First-principles data

In7AlSb8 [F-43m], interstitial Na; the study of a defect (r2SCAN+rVV10, against HSE06's band edges); defect formation energy for a midgap Fermi level, minimized over the allowed atomic chemical potentials 0.27 eV; ΔEf of the interstitial (EF at mid-gap, μ of the pure element) -0.49 eV
Bi₂GeO₅ [Cmc2₁, no. 36]; r2SCAN+rVV10; calculated density 8.24 g cm⁻³; energy above the convex hull of competing phases -2 meV/atom; cohesive energy (E_coh) 4.48 eV per atom
Al₃Y₅C₄(110) [P4/mbm, no. 127]; DFT-r2SCAN; γ_surf 1.4 J m⁻²
Bi5Ru2O12 [C2/m]; DFT-r2SCAN; largest atomic magnetic moment 1.24 μ_B; magnetic polarization J 0.00 T; E(lowest non-FM order) − E(FM) -76 meV per magnetic atom